Task: estimate the B2GP-PLYP-D3(BJ)//ωB97X-D3(BJ) result for the gas-phase dissociative ionization e⁻ + GeMe3F → GeMe2F + CH3⁺ + 2 e⁻ (remark: not checked against measurements).
Answer: minimum energy thermochemically required for the reaction at 0 K 13.21 eV

Q: What does PBE0-D3(BJ)//ωB97X-D3(BJ) give for the gas-phase ion-pair process e⁻ + Al(SiCl3)Cl2 → AlCl2⁺ + SiCl3⁻ + e⁻ (remark: not checked against measurements)?
A: The minimum energy thermochemically required for the reaction at 0 K is 8.03 eV.

Q: What does r2SCAN-D4//ωB97X-D3(BJ) give for the gas-phase dissociative electron attachment e⁻ + GaMe2(tBu) → GaMe2⁻ + tBu (remark: not checked against measurements)?
A: The minimum energy thermochemically required for the reaction at 0 K is 1.54 eV.

Task: estimate the PBE0-D3(BJ)//ωB97X-D3(BJ) result for the gas-phase dissociative ionization e⁻ + SiH3Ph → SiH2Ph⁺ + H + 2 e⁻ (remark: not checked against measurements).
Answer: minimum energy thermochemically required for the reaction at 0 K 10.45 eV

Task: estimate the B2GP-PLYP-D3(BJ)//ωB97X-D3(BJ) result for the gas-phase DEA reaction GeH2(SiH3) + e⁻ → GeH(SiH3)⁻ + H (remark: not checked against measurements).
Answer: minimum energy thermochemically required for the reaction at 0 K 1.00 eV

Task: estimate the B2GP-PLYP-D3(BJ)//ωB97X-D3(BJ) result for the gas-phase ion-pair formation e⁻ + GeMe3(tBu) → GeMe3⁻ + tBu⁺ + e⁻ (remark: not checked against measurements).
Answer: minimum energy thermochemically required for the reaction at 0 K 8.66 eV

Q: What does CCSD(T)//ωB97X-D3(BJ) give for the CFClI + Cl⁻ channel of DEA to gaseous CFCl2I (remark: not checked against measurements)?
A: The minimum energy thermochemically required for the reaction at 0 K is -0.39 eV.

Task: estimate the CCSD(T)//ωB97X-D3(BJ) result for Ag⁻ formation from gaseous Ag(N2) by electron attachment with loss of neutral N2 (remark: not checked against measurements).
Answer: minimum energy thermochemically required for the reaction at 0 K -1.27 eV

Task: estimate the CCSD(T)//ωB97X-D3(BJ) result for gas-phase H⁺ formation via e⁻ + CH3CF=CH2 → H⁺ + CH2CFCH2 + 2e⁻ (parent molecule: 2-fluoropropene).
Answer: minimum energy thermochemically required for the reaction at 0 K 17.40 eV

Task: estimate the B2GP-PLYP-D3(BJ)//ωB97X-D3(BJ) result for the gas-phase dissociative electron attachment e⁻ + HCOOMe → CH2OCHO + H⁻ (parent molecule: methyl formate) (remark: not checked against measurements).
Answer: minimum energy thermochemically required for the reaction at 0 K 3.63 eV

Task: estimate the PBE0-D3(BJ)//ωB97X-D3(BJ) result for the gas-phase dissociative electron attachment e⁻ + BMeF2 → BMeF + F⁻ (remark: not checked against measurements).
Answer: minimum energy thermochemically required for the reaction at 0 K 3.99 eV

Q: What does ωB97M-V//ωB97X-D3(BJ) give for the gas-phase dissociative ionization e⁻ + GaMe2(NEt2) → GaMe2 + NEt2⁺ (rearranged) + 2 e⁻ (remark: not checked against measurements)?
A: The minimum energy thermochemically required for the reaction at 0 K is 8.45 eV.